DFT results

| compound | symmetry | case | functional | remark | result |
|---|---|---|---|---|---|
| InGa4Sb5 | I-4, No. 82 | Pb_Ga defect, substituted fraction x = 1/12 | LDA | - | calculated gap between filled and empty levels 0.000 eV |
| Tl2PdBr4 | P4/mmm | - | HSE06 | - | calculated gap between filled and empty levels 1.672 eV |
| W3MoS2Te6 | Pmm2, No. 25 | Sb_W defect (site 3 of 3), substituted fraction x = 1/6 | rVV10 | - | calculated gap between filled and empty levels 0.000 eV |
| SnGe5SSe5 | Pm, No. 6 | S_Ge⁰ defect (site 3 of 5), supercell size: 24 atoms | PBEsol | doubtful: it relaxed to a cell whose proportions differ from the given one's by over 8% | calculated gap between filled and empty levels 0.000 eV |
| wurtzite InP | - | Ni_In defect, substituted fraction x = 1/18 | vdW-DF2 | doubtful: the moment doesn't fit the electron count, so bands are partly filled on this k-mesh | calculated gap between filled and empty levels 0.000 eV |
| AuAg5Te8 | I-4, No. 82 | Ag_i⁰ defect, supercell size: 28 atoms | PBEsol | - | calculated gap between filled and empty levels 0.000 eV |
| WSe2 | P-6m2, No. 187 | Va_W⁰ defect (site 1 of 3), supercell size: 36 atoms | rVV10 | - | calculated gap between filled and empty levels 0.000 eV |
| RbSbTe2 | R3m, No. 160 | Sb_i⁰ defect, supercell size: 28 atoms | HSE06 | - | calculated gap between filled and empty levels 0.000 eV |
| 2H delafossite AgAlO2 | - | In_Ag defect, doped with 12.5% indium | mBJ | - | calculated gap between filled and empty levels 0.612 eV |
| LuGaB2O5N | P1 | middle pair | HISS | - | calculated gap between filled and empty levels 3.831 eV; net spin moment of the cell 2 μB; largest spin moment on one atom 0.525 μB |
| InSiTe3 | P-31m, No. 162 | Bi_Si defect, doped with 8.33% bismuth | HSE06+D3(BJ) | - | calculated gap between filled and empty levels 0.000 eV |
| hexagonal WSi2 | P6_222, No. 180 | Br_Si defect, substituted fraction x = 1/18 | HSE06 | - | calculated gap between filled and empty levels 0.000 eV |
| Li7TaO6 | R3 | Sn substituting for Li (site 1 of 3), 1 in 14 | DD-r2SCANH | - | calculated gap between filled and empty levels 2.647 eV; net spin moment of the cell 1 μB; largest spin moment on one atom 0.212 μB |
| HP3-SiS2 | - | Ir_Si defect, substituted fraction x = 1/8 | HSE06 | doubtful: the run may have ended in a false, metastable or unconverged electronic or spin state | calculated gap between filled and empty levels 0.000 eV |
| Ta6NbVC4 | P3m1, No. 156 | neutral vanadium self-interstitial, supercell size: 48 atoms | PBEsol | - | calculated gap between filled and empty levels 0.000 eV |
| BaSrPt | F-43m, No. 216 | Au_Pt defect, substituted fraction x = 1/8 | WC | - | calculated gap between filled and empty levels 0.000 eV |